Compound	Symmetry	Case	Method	Remark	Surface energy σ [J m-2]
YIrSi(010)	Pnma	8.4 Å film	DFT-r2SCAN	-	1.8
Au4Ag(110)	C2/m	10.3 Å film	DFT-r2SCAN	-	1.1
Ti2Ru	I4/mmm	(100) surface, 4.6 Å film	DFT-HSE06	doubtful: it includes the strain energy of another functional's geometry	2.9
Mn3Ga4(10-11)	R-3m	7.1 Å film	PET-OMat-S (machine-learned potential)	-	1.3
Ni2CuIn(100)	I-4m2	9.3 Å film	BLYP	doubtful: it includes the strain energy of another functional's geometry	0.8
Al2CS(110)	I-42d	7.1 Å film	r2SCAN+D3(BJ)	doubtful: it includes the strain energy of another functional's geometry	1.8
PdPtGe(100)	I-4m2	7.9 Å film	rVV10	doubtful: it includes the strain energy of another functional's geometry	1.3
BaAuSbSe3	P21/m	(010) surface, 8.1 Å film	DFT-HSE06	doubtful: it includes the strain energy of another functional's geometry	0.0
ZrCo2P2	P-3m1	(11-20) surface, 5.4 Å film	DFT-PBEsol	-	2.2
NaBeP(100)	P4/nmm	11.2 Å film	DFT-PBEsol	-	0.6
BaRh2GeP(100)	I4mm	4.0 Å film	DFT-r2SCAN	-	1.2
CsMnInCl6	P312	(11-20) surface, 6.5 Å film	DFT-r2SCAN	-	0.2
La2ScAg(110)	P4mm	5.0 Å film	WC	doubtful: it includes the strain energy of another functional's geometry	1.0
Y2AuSi2	P4/mbm	(100) surface, 10.2 Å film	DFT-PBEsol	-	1.4
CaLaCuGa(110)	F-43m	10.2 Å film	DFT-PBEsol	-	0.8
BiAs3(0001)	R-3m	3.7 Å film	DFT-r2SCAN	-	0.1
Pb5S3Te2	R-3m	(010) surface, 4.3 Å film	DFT (LDA)	doubtful: it includes the strain energy of another functional's geometry	0.3
LaZrCu(001)	Cmcm	9.9 Å film	PET-MAD-S 1.6 (machine-learned potential)	-	1.2
Ti6VRh5(010)	Cmmm	19.3 Å film	r2SCAN+SOC	doubtful: it includes the strain energy of another functional's geometry	2.0
Nb6Mo5Al(001)	Immm	6.8 Å film	DFT-PBEsol	-	2.9
Pt4Pd3(010)	Immm	7.8 Å film	DFT-HSE06	doubtful: it includes the strain energy of another functional's geometry	1.8
CsCdAs	P4/nmm	(100) surface, 13.8 Å film	r2SCAN+rVV10	-	0.5
Pt2NiZn(100)	I4/mmm	5.8 Å film	WC	doubtful: it includes the strain energy of another functional's geometry	2.1
Mo2CoNiSi2(11-20)	R3m	3.9 Å film	DFT-PBEsol	-	2.2